PBEsol, with HSE06's band energies run on trigonal WB₂Se₃S (#156), carriers: holes finished: mobility of holes along the most favourable axis, computed using full matrix elements = 1200 cm²/(V s), μh (basal plane) = 1200 cm²/(V s), hole mobility parallel to the c axis of a uniaxial crystal = 31 cm²/(V s), μ(m*_DOS/m0)^(3/2) for holes = 750 cm²/(V s), τm (holes) = 280 fs, magnitude of the Seebeck coefficient at a hole concentration of 10¹⁸ cm⁻³ in that model = 420 μV K⁻¹
PBEsol, with HSE06's band energies run on CsH (Pm-3m), carriers: holes finished: mobility of holes along the most favourable axis, computed using full matrix elements = 140 cm²/(V s), μ(m*_DOS/m0)^(3/2) for holes = 48 cm²/(V s), τm (holes) = 41 fs, percentage of p-type resistivity from acoustic phonons = 10 %, hole DOS effective mass from the HSE06 band structure = 0.50 m_e
PBEsol, with HSE06's band energies run on CsAu3S2 (P-3m1), carriers: holes finished: mobility of holes along the most favourable axis, computed using full matrix elements = 52 cm²/(V s), ab-plane hole mobility μh for tetragonal, trigonal or hexagonal symmetry = 52 cm²/(V s), hole mobility parallel to the c axis of a uniaxial crystal = 24 cm²/(V s), μ(m*_DOS/m0)^(3/2) for holes = 22 cm²/(V s), τm (holes) = 14 fs, magnitude of the Seebeck coefficient at a hole concentration of 10¹⁸ cm⁻³ in that model = 440 μV K⁻¹
PBEsol, with HSE06's band energies run on tetragonal AuCl (gold(I) chloride) (#138), carriers: holes finished: mobility of holes along the most favourable axis, computed using full matrix elements = 47 cm²/(V s), ab-plane hole mobility μh for tetragonal, trigonal or hexagonal symmetry = 47 cm²/(V s), hole mobility parallel to the c axis of a uniaxial crystal = 5 cm²/(V s), μ(m*_DOS/m0)^(3/2) for holes = 120 cm²/(V s), τm (holes) = 16 fs, magnitude of the Seebeck coefficient at a hole concentration of 10¹⁸ cm⁻³ in that model = 610 μV K⁻¹
PBEsol, with HSE06's band energies run on sphalerite (zinc sulfide), carriers: holes finished: mobility of holes along the most favourable axis, computed using full matrix elements = 48 cm²/(V s), μ(m*_DOS/m0)^(3/2) for holes = 85 cm²/(V s), τm (holes) = 24 fs, acoustic scattering fraction of the p-type resistivity ρac/ρ (nearest 5%) = 10 %, hole DOS effective mass from the HSE06 band structure = 1.47 m_e
PBEsol, with HSE06's band energies run on AlAs (aluminum arsenide), carriers: holes finished: mobility of holes along the most favourable axis, computed using full matrix elements = 210 cm²/(V s), μ(m*_DOS/m0)^(3/2) for holes = 180 cm²/(V s), τm (holes) = 67 fs, magnitude of the Seebeck coefficient at a hole concentration of 10¹⁸ cm⁻³ in that model = 420 μV K⁻¹, percentage of p-type resistivity from acoustic phonons = 25 %, hole DOS effective mass from the HSE06 band structure = 0.91 m_e
PBEsol, with HSE06's band energies run on orthorhombic ZnBe₂S₃ (#31), carriers: holes finished: mobility of holes along the most favourable axis, computed using full matrix elements = 160 cm²/(V s), μ(m*_DOS/m0)^(3/2) for holes = 110 cm²/(V s), τm (holes) = 26 fs, magnitude of the Seebeck coefficient at a hole concentration of 10¹⁸ cm⁻³ in that model = 460 μV K⁻¹, acoustic scattering fraction of the p-type resistivity ρac/ρ (nearest 5%) = 5 %, hole DOS effective mass from the HSE06 band structure = 1.36 m_e
PBEsol, with HSE06's band energies run on rhombohedral NaBiSe₂ (#166), carriers: holes finished: mobility of holes along the most favourable axis, computed using full matrix elements = 11 cm²/(V s), ab-plane hole mobility μh for tetragonal, trigonal or hexagonal symmetry = 11 cm²/(V s), hole mobility parallel to the c axis of a uniaxial crystal = 6 cm²/(V s), weighted hole mobility μw,h = 120 cm²/(V s), τm (holes) = 6 fs, magnitude of the Seebeck coefficient at a hole concentration of 10¹⁸ cm⁻³ in that model = 670 μV K⁻¹
PBEsol, with HSE06's band energies run on hexagonal KLiTe (#187), carriers: holes finished: mobility of holes along the most favourable axis, computed using full matrix elements = 20 cm²/(V s), ab-plane hole mobility μh for tetragonal, trigonal or hexagonal symmetry = 20 cm²/(V s), hole mobility parallel to the c axis of a uniaxial crystal = 4 cm²/(V s), μ(m*_DOS/m0)^(3/2) for holes = 15 cm²/(V s), τm (holes) = 6 fs, magnitude of the Seebeck coefficient at a hole concentration of 10¹⁸ cm⁻³ in that model = 480 μV K⁻¹
PBEsol, with HSE06's band energies run on MgH2 (Pa-3), carriers: holes finished: mobility of holes along the most favourable axis, computed using full matrix elements = 56 cm²/(V s), μ(m*_DOS/m0)^(3/2) for holes = 32 cm²/(V s), τm (holes) = 22 fs, magnitude of the Seebeck coefficient at a hole concentration of 10¹⁸ cm⁻³ in that model = 390 μV K⁻¹, acoustic scattering fraction of the p-type resistivity ρac/ρ (nearest 5%) = 5 %, hole DOS effective mass from the HSE06 band structure = 0.68 m_e
PBEsol, with HSE06's band energies run on NaLi2H3 (Cmc21), carriers: holes finished: mobility of holes along the most favourable axis, computed using full matrix elements = 8 cm²/(V s), μ(m*_DOS/m0)^(3/2) for holes = 45 cm²/(V s), τm (holes) = 5 fs, acoustic scattering fraction of the p-type resistivity ρac/ρ (nearest 5%) = 30 %, hole DOS effective mass from the HSE06 band structure = 4.61 m_e
PBEsol, with HSE06's band energies run on trigonal CaZn₂AsP (#156), carriers: holes finished: mobility of holes along the most favourable axis, computed using full matrix elements = 330 cm²/(V s), ab-plane hole mobility μh for tetragonal, trigonal or hexagonal symmetry = 330 cm²/(V s), hole mobility parallel to the c axis of a uniaxial crystal = 130 cm²/(V s), μ(m*_DOS/m0)^(3/2) for holes = 46 cm²/(V s), τm (holes) = 50 fs, magnitude of the Seebeck coefficient at a hole concentration of 10¹⁸ cm⁻³ in that model = 320 μV K⁻¹